DFT results

InGaZnO$_4$ in the amorphous phase, O atom (bonded to 1 In and 3 Zn at 1.90 to 2.18 Å), defect-free, quenched sample 8 | HSE06 on r2SCAN geometries (remark: such values missed their lab check; a learned potential made the glass) | quadrupole coupling C_Q of ¹⁷O: 0.60 MHz